Compound & Case & Theory & Remark & Emission bandwidth at 300 K for electron capture by a center of charge +2 [eV] \\
\hline
PbSb2O6-type CaSb$_{2}$O$_{6}$ & Sb self-interstitial & r2SCAN with HSE06 band edges & further charges may be stable & 0.55 \\